DFT results

We ran one-shot HSE06 on r2SCAN+rVV10 orbitals and geometries on a freestanding (201)-oriented antipolar Pbca Hf0.5Zr0.5O2 thin film with a thickness of 3 cation layers (indices based on a 10.0 × 5.2 × 5.1 Å unit cell, layered Hf/Zr ordering, bare surfaces) (remark: not checked against measurements; the film left that phase as it relaxed, and what it became depends on the search; the k-mesh can miss a band edge) and found that its IP (surface with the higher vacuum level) is 7.63 eV, its ionization energy (IE) on the side with the lower vacuum energy is 7.59 eV, its electron affinity (E_vac − E_C), higher-E_vac face is 2.17 eV, its electron affinity of the surface with the lower vacuum level is 2.13 eV and its calculated energy gap (counting any surface states) is 5.5 eV.

We ran HSE06 on r2SCAN+rVV10 geometries on a freestanding ZrO2 membrane with (100) faces and 8 cation layers, derived from the tetragonal P42/nmc polymorph (indexed with a = 3.6 Å, b = 3.6 Å, c = 5.2 Å, 3 × (O → NH) per 37 Å² on each surface) (remark: not checked against measurements; it may have no barrier to the lower form; sensitive to the arrangement of H; only metastable; the k-mesh can miss a band edge) and found that its IP (surface with the higher vacuum level) is 5.36 eV, its ionization energy (IE) on the side with the lower vacuum energy is 5.28 eV, its electron affinity (E_vac − E_C), higher-E_vac face is 0.92 eV, its electron affinity of the surface with the lower vacuum level is 0.84 eV and its calculated energy gap (counting any surface states) is 4.4 eV.

We ran HSE06 on r2SCAN+rVV10 geometries on a free-standing (100) film of 6 cation layers cut from polar orthorhombic (Pca21) HfO2 (polar axis c, at -3% biaxial strain, bare) (remark: this method missed its lab check; the k-mesh can miss a band edge) and found that its bulk-referenced ionization potential (average of the two surfaces) is 8.93 eV.

We ran one-shot HSE06 on r2SCAN+rVV10 orbitals and geometries on a free-standing (001) film of 6 cation layers cut from β (C2/m) Ga2O3 (indexed on a 12.2 × 3.0 × 5.8 Å cell, 2×1 cell, with 4 H2O taken up on each face per 37 Å² cell) (remark: not checked against measurements; some molecules are loosely bound and turn easily; sensitive to the arrangement of H; the k-mesh can miss a band edge) and found that its two-surface average ionization energy (IE) is 8.18 eV, its electron affinity averaged over both surfaces is 3.77 eV and its calculated energy gap (counting any surface states) is 4.4 eV.